1. amorphous HfO2 on amorphous SiO2, Si atom (bonded to 4 O at 1.61 to 1.66 Å; 3.8 Å from the defect's centre; 0.8 Å into the amorphous SiO2 from the interface) at interstitial O (charge 0; 1.8 Å into the amorphous HfO2 from the interface) in a stack: HSE06 ΔSCF (remark: atoms' shifts narrowly missed their lab check; one small model of the interface; includes a wider rearrangement of the stack; atoms move off their sites; the frozen core made Si's shifts 12% too large in test molecules) core-level Si 2p binding-energy shift (relative to the same atom without the defect) 0.17 eV
2. SiO2/Si(001) stack, Si atom (bonded to 1 P at 2.29 Å and 3 Si at 2.34 to 2.41 Å; bonded to the added P; 1.9 Å into the Si from the interface) at a Si dangling bond (backed by three Si, a model of the Pb1 centre) with P in place of the Si (charge 0; 0.6 Å into the Si from the interface) in a stack: PBEsol ΔSCF on HSE06 geometries (remark: atoms' shifts narrowly missed their lab check; one small model of the interface; the frozen core made Si's shifts 12% too large in test molecules) core-level Si 2p binding-energy shift (relative to the same atom without the defect) 0.33 eV, initial-state part of the Si 2p shift (relative to the same atom without the defect) 0.35 eV, final-state (screening) part of the Si 2p shift (relative to the same atom without the defect) -0.02 eV
3. HfO2/SiO2 on Si0.75Ge0.25(001) strained to Si, Si atom (bonded to 1 F at 1.68 Å, 1 O at 1.69 Å, 2 Si at 2.47 to 2.61 Å and 1 Ge at 2.47 Å; bonded to the added F; 0.1 Å into the amorphous SiO2 from the Si0.75Ge0.25/SiO2 interface at the channel's upper face) at an O vacancy with added F (charge -1; 0.6 Å into the amorphous SiO2 from the Si0.75Ge0.25/SiO2 interface at the channel's upper face) in a stack: PBEsol ΔSCF on HSE06 geometries (remark: atoms' shifts narrowly missed their lab check; one small model of the interface; the alloy is an ordered stand-in; the frozen core made Si's shifts 12% too large in test molecules) core-level Si 2p binding-energy shift (relative to the same atom without the defect) -0.55 eV, initial-state part of the Si 2p shift (relative to the same atom without the defect) -0.38 eV, final-state (screening) part of the Si 2p shift (relative to the same atom without the defect) -0.17 eV
4. Si3N4 on polar GaN surfaces, Si atom (bonded to 3 N at 1.71 to 1.79 Å; 1.6 Å from the defect's centre; 4.4 Å into the amorphous Si3N4 from the interface at the Ga face (0001) of GaN) at an N vacancy (charge +1; 3.4 Å into the amorphous Si3N4 from the interface at the Ga face (0001) of GaN) in a stack: PBEsol ΔSCF on HSE06 geometries (remark: atoms' shifts narrowly missed their lab check; one small model of the interface; the frozen core made Si's shifts 12% too large in test molecules) core-level Si 2p binding-energy shift (relative to the mean line inside the amorphous Si3N4 without the defect) 0.11 eV, initial-state part of the Si 2p shift (relative to the mean line inside the amorphous Si3N4 without the defect) 0.65 eV, final-state (screening) part of the Si 2p shift (relative to the mean line inside the amorphous Si3N4 without the defect) -0.54 eV
5. SiO2 on Si0.75Ge0.25(001) strained to Si, Si atom (bonded to 3 O at 1.61 to 1.65 Å and 1 Si at 2.52 Å; 1.3 Å from the defect's centre; 5.6 Å into the amorphous SiO2 from the other interface) at an O vacancy (charge 0; 5.6 Å into the amorphous SiO2 from the interface) in a stack: PBEsol ΔSCF on HSE06 geometries (remark: atoms' shifts narrowly missed their lab check; one small model of the interface; the alloy is an ordered stand-in; the frozen core made Si's shifts 12% too large in test molecules) core-level Si 2p binding-energy shift (relative to the same atom without the defect) -0.63 eV, initial-state part of the Si 2p shift (relative to the same atom without the defect) -0.02 eV, final-state (screening) part of the Si 2p shift (relative to the same atom without the defect) -0.61 eV
6. SiO2 on polar GaN surfaces, Si atom (bonded to 2 O at 1.59 Å, 1 N at 1.82 Å and 1 Si at 2.37 Å; 1.3 Å from the defect's centre; 1.1 Å into the amorphous SiO2 from the interface at the N face (000-1) of GaN) at an O vacancy (charge 0; 1.3 Å into the amorphous SiO2 from the interface at the N face (000-1) of GaN) in a stack: HSE06 ΔSCF (remark: atoms' shifts narrowly missed their lab check; one small model of the interface; the frozen core made Si's shifts 12% too large in test molecules) core-level Si 2p binding-energy shift (relative to the mean line inside the amorphous SiO2 without the defect) -1.87 eV
7. SiO2 on 4H-SiC(11-20), Si atom (bonded to 2 O at 1.56 to 1.65 Å, 1 H at 1.81 Å and 1 C at 1.82 Å; 2.2 Å from the defect's centre; 0.8 Å into the amorphous SiO2 from the interface) at an O vacancy (charge +2; 0.6 Å into the amorphous SiO2 from the interface) in a stack: r2SCAN ΔSCF on HSE06 geometries (remark: atoms' shifts narrowly missed their lab check; one small model of the interface; a final state kept from drawing electrons into an empty level; the frozen core made Si's shifts 12% too large in test molecules) core-level Si 2p binding-energy shift (relative to the same atom without the defect) 1.57 eV
8. 4H-SiC (P63mc), N on C's site next to Si on C's site, 4H polytype, charge -1, on the C site with 4 Si at 1.89 Å and the C site with 4 Si at 1.88 to 1.90 Å, atom: Si with 4 Si at 2.16 to 2.21 Å, part of the defect: r2SCAN ΔSCF (remark: such values missed their lab check; the frozen core may make Si's shifts 10 to 20% too large) core-level Si 2p binding-energy shift (relative to the mean over Si's sites in the perfect crystal) -3.44 eV, initial-state part of the Si 2p shift (relative to the mean over Si's sites in the perfect crystal) -3.09 eV, final-state (screening) part of the Si 2p shift (relative to the mean over Si's sites in the perfect crystal) -0.35 eV
9. monoclinic ZrO2 (P21/c, No. 14), Ta atom occupying a Zr lattice site complexed with a Si atom occupying a Zr lattice site (Ta_Zr–Si_Zr), charge +1, atom: Si with 4 O at 1.64 to 1.71 Å, part of the defect: r2SCAN ΔSCF (remark: such values missed their lab check; the frozen core may make Si's shifts 10 to 20% too large) core-level Si 2p binding-energy shift (relative to Si on Zr's site at charge 0) 0.03 eV, initial-state part of the Si 2p shift (relative to Si on Zr's site at charge 0) 0.02 eV, final-state (screening) part of the Si 2p shift (relative to Si on Zr's site at charge 0) 0.01 eV
10. Hf0.5Zr0.5O2 on SiO2 (both amorphous), Si atom (bonded to 3 O at 1.66 to 1.70 Å and 1 Zr at 2.88 Å; 1.4 Å from the defect's centre; 0.9 Å into the amorphous SiO2 from the interface) at an O vacancy (charge 0; 0.3 Å into the amorphous Hf0.5Zr0.5O2 from the interface) in a stack: HSE06 ΔSCF (remark: atoms' shifts narrowly missed their lab check; one small model of the interface; the frozen core made Si's shifts 12% too large in test molecules) core-level Si 2p binding-energy shift (relative to the same atom without the defect) -1.39 eV
11. film of Hf0.5Zr0.5O2 on SiO2-covered Si(001), Si atom (bonded to 4 O at 1.59 to 1.62 Å; 3.5 Å from the defect's centre; 1.7 Å into the amorphous SiO2 from the SiO2/Hf0.5Zr0.5O2 interface nearest the channel's lower face) at an O vacancy (charge +2; 0.9 Å into the amorphous Hf0.5Zr0.5O2 from the SiO2/Hf0.5Zr0.5O2 interface nearest the channel's lower face) in a stack: PBEsol ΔSCF on HSE06 geometries (remark: atoms' shifts narrowly missed their lab check; one small model of the interface; includes a wider rearrangement of the stack; atoms move off their sites; the frozen core made Si's shifts 12% too large in test molecules; includes this model's interface dipole) core-level Si 2p binding-energy shift (relative to the mean line inside the Si without the defect) 3.30 eV, initial-state part of the Si 2p shift (relative to the mean line inside the Si without the defect) 1.31 eV, final-state (screening) part of the Si 2p shift (relative to the mean line inside the Si without the defect) 1.99 eV
12. zircon-type ZrSiO4, H at an interstitial site complexed with a La atom occupying a Zr lattice site (H_i–La_Zr), charge 0, atom: Si with 4 O at 1.58 to 1.70 Å, 2.2 Å from the defect: PBEsol ΔSCF on r2SCAN geometries (remark: such values missed their lab check; the frozen core may make Si's shifts 10 to 20% too large) core-level Si 2p binding-energy shift (relative to the perfect crystal) 0.41 eV